DFT results

## splitting of chemisorbed SiHCl3 into adsorbed SiCl3 and a hydrogen adatom on Si-terminated MoSi2(112) with the tetragonal structure
harmonic transition-state theory on r2SCAN+rVV10//rev-vdW-DF2 results
remark: the same calculation in rev-vdW-DF2 missed its lab check on barriers
log10 k_fwd (s⁻¹) at 200 °C: 6.3
log10 k_fwd (s⁻¹) at 300 °C: 7.3
log10 k_fwd (s⁻¹) at 400 °C: 8.0
log10 of the reverse rate constant in s⁻¹ at 300 °C, per site at unit coverages: -4.2
log10 of the reactive uptake coefficient per gas-surface collision at T = 300 °C: -5.4

## the reaction MoOCl3* + Al* → MoOCl2* + AlCl* on Mo(110)
harmonic transition-state theory on optB88-vdW//rev-vdW-DF2 results
remark: the same calculation in rev-vdW-DF2 missed its lab check on barriers; the saddle is mainly another motion than the bond's breaking; further bonds break past the saddle
log10 k_fwd (s⁻¹ per site, unit coverages) at 200 °C: 8.0
log10 k_fwd (s⁻¹ per site, unit coverages) at 300 °C: 8.9
log10 k_fwd (s⁻¹ per site, unit coverages) at 400 °C: 9.5
log10 of the reverse rate constant in s⁻¹ at 300 °C, per site at unit coverages: 7.1

## CH3CHCH* dissociation to CH3CCH* + H* over the Ru/Si-terminated CsCl-type RuSi(110) slab
harmonic transition-state theory on optB88-vdW//rev-vdW-DF2 results
remark: the same calculation in rev-vdW-DF2 missed its lab check on barriers
log10 k_fwd (s⁻¹) at 200 °C: 5.1
log10 k_fwd (s⁻¹) at 300 °C: 6.6
log10 k_fwd (s⁻¹) at 400 °C: 7.6
log10 of the reverse rate constant in s⁻¹ at 300 °C, per site at unit coverages: 9.2

## reaction Ru(C2H5)Cp(CO)* → Ru(C2H5)(CO)* + (Cp)* on Ru(10-11)
harmonic transition-state theory on rev-vdW-DF2 results
remark: this method missed its lab check on barriers; a bond is so stretched that an adsorbate may be little more than its pieces; the barrier may be far too high, as the path may not begin at the reactant's lowest pose; the path may not begin at the reactant's pose
log10 k_fwd (s⁻¹) at 200 °C: 2.9
log10 k_fwd (s⁻¹) at 300 °C: 4.5
log10 k_fwd (s⁻¹) at 400 °C: 5.7

## AlF_ads → Al_ads + F_ads on the (111) surface of rhodium
harmonic transition-state theory on RPBE//rev-vdW-DF2 results
log10 k_fwd (s⁻¹) at 200 °C: -13.4
log10 k_fwd (s⁻¹) at 300 °C: -8.9
log10 k_fwd (s⁻¹) at 400 °C: -5.7
log10 of the reverse rate constant in s⁻¹ at 300 °C, per site at unit coverages: 12.5
log10 of the reactive uptake coefficient per gas-surface collision at T = 300 °C: -0.9

## dissociation of adsorbed (CH3)2NNH2 into adsorbed CH3N(CH3)NH and H on the N/Ti-terminated TiN(100) surface
harmonic transition-state theory on r2SCAN+rVV10//rev-vdW-DF2 results
remark: the same calculation in rev-vdW-DF2 missed its lab check on barriers
log10 k_fwd (s⁻¹) at 200 °C: 6.8
log10 k_fwd (s⁻¹) at 300 °C: 7.8
log10 k_fwd (s⁻¹) at 400 °C: 8.5
log10 of the reverse rate constant in s⁻¹ at 300 °C, per site at unit coverages: 6.5
log10 of the reactive uptake coefficient per gas-surface collision at T = 300 °C: -0.1

## dissociation of adsorbed IrH(CO)3 into adsorbed Ir(CO)3 and H on the Al/Ir-terminated IrAl(110) surface
harmonic transition-state theory on RPBE//rev-vdW-DF2 results
log10 k_fwd (s⁻¹) at 200 °C: 12.9
log10 k_fwd (s⁻¹) at 300 °C: 12.9
log10 k_fwd (s⁻¹) at 400 °C: 13.0
log10 of the reverse rate constant in s⁻¹ at 300 °C, per site at unit coverages: 8.3

## the reaction CHCHCH* → C2H2* + CH* on Cu(111)
harmonic transition-state theory on r2SCAN+rVV10//rev-vdW-DF2 results
remark: the same calculation in rev-vdW-DF2 missed its lab check on barriers
log10 k_fwd (s⁻¹) at 200 °C: -4.3
log10 k_fwd (s⁻¹) at 300 °C: -1.2
log10 k_fwd (s⁻¹) at 400 °C: 0.9
log10 of the reverse rate constant in s⁻¹ at 300 °C, per site at unit coverages: 5.9